formula; space group; case; theory; result; lab value
MoIrSi; Pnma, No. 62; -; HSE06; density of states N(E) averaged over approximately EF ± 0.4 eV 0.529 states/eV per atom; -
Mn₇CuO₈; P4/mmm, No. 123; cell parameters taken from Mg₇CuO₈; r2SCAN; "density of states N(E) averaged over approximately EF ± 0.4 eV 0.336 states/eV per atom; spin polarization P close to the Fermi level 47.64 %; Hill-averaged shear modulus GH 54.00 GPa; isotropic Young's modulus in the Voigt–Reuss–Hill (VRH) scheme 150.2 GPa; elastic stiffness coefficient c11 287.2 GPa; elastic stiffness coefficient c12 211.0 GPa"; -
Sc₂Fe₁₇; R3̄m, No. 166; -; HSE06; "density of states N(E) averaged over approximately EF ± 0.4 eV 0.348 states/eV per atom; spin polarization P close to the Fermi level -41.21 %; largest atomic spin magnetic moment 3.000 μ_B"; -
HfTiZr₂O₂; Pm, No. 6; Pm site ordering, fraction of unlike pairs = 46%; LDA; density of states N(E) averaged over approximately EF ± 0.4 eV 0.399 states/eV per atom; -
MnPd₃Ag₄; Immm, No. 71; ferromagnetic configuration; r2SCAN; "density of states N(E) averaged over approximately EF ± 0.4 eV 0.293 states/eV per atom; spin polarization P close to the Fermi level -12.65 %; largest atomic spin magnetic moment 4.248 μ_B"; -
MnRh; Pm-3m; spins up-up-down; LDA; "density of states N(E) averaged over approximately EF ± 0.4 eV 1.038 states/eV per atom; spin polarization P close to the Fermi level 12.70 %; largest atomic spin magnetic moment 3.314 μ_B; energy difference ΔE with respect to the FM-initialised solution -3.928 meV per Mn atom"; MnRh (tetragonal CuAu (L1_0) type, P4/mmm): ordered moment 2.3 μB (for Mn, 77 K, neutron diffraction)
CaPd₆Bi; Cmmm, No. 65; -; vdW-DF3-opt1; density of states N(E) averaged over approximately EF ± 0.4 eV 0.512 states/eV per atom; -
WMo₂VO₈; P2/m, No. 10; -; PBEsol; density of states N(E) averaged over approximately EF ± 0.4 eV 0.451 states/eV per atom; -
Sr₂CaMgCu₄As₄; C2/m, No. 12; cell parameters taken from Sr₂CaMgCu₄P₄; BEEF-vdW; density of states N(E) averaged over approximately EF ± 0.4 eV 0.144 states/eV per atom; -
AgCu₂GaS₄; Pmn2₁, No. 31; -; PBEsol+SOC; density of states N(E) averaged over approximately EF ± 0.4 eV 0.661 states/eV per atom; -
Nb₁₅In; Pm3̄m, No. 221; +4.5% [001]/[110] shear strain; r2SCAN; "density of states N(E) averaged over approximately EF ± 0.4 eV 1.060 states/eV per atom; strain energy per atom 3.315 meV/atom; shearing stress 1.154 GPa"; -
Cu₄AlInS₆; Cm, No. 8; ε_[001] = -1%, uniaxial; r2SCAN+SOC; density of states N(E) averaged over approximately EF ± 0.4 eV 0.518 states/eV per atom; -
ZrV₃S₅Te₃; P3m1, No. 156; -; r2SCAN+D3(BJ); "density of states N(E) averaged over approximately EF ± 0.4 eV 0.408 states/eV per atom; spin polarization P close to the Fermi level 25.98 %; largest atomic spin magnetic moment 1.258 μ_B"; -
C₉H₇Sb₃; P1̄, No. 2; -; BEEF-vdW; density of states N(E) averaged over approximately EF ± 0.4 eV 0.115 states/eV per atom; -
Mo₃AsP₂; R32, No. 155; R32 site ordering, fraction of unlike pairs = 67%; r2SCAN; density of states N(E) averaged over approximately EF ± 0.4 eV 0.404 states/eV per atom; -
Fe3Pt2PdNi6; Pmm2; -; r2SCAN; "density of states N(E) averaged over approximately EF ± 0.4 eV 0.659 states/eV per atom; spin polarization P close to the Fermi level -57.05 %; largest atomic spin magnetic moment 3.298 μ_B"; -